Computed values

Within DFT-HSE06, Sr<sub>2</sub>CoO<sub>2</sub>Cl<sub>2</sub> in I4/mmm is found to have a density of states within about 0.4 eV of the Fermi level of 0.000 states/eV per atom and a largest spin moment on one atom of 2.643 μB.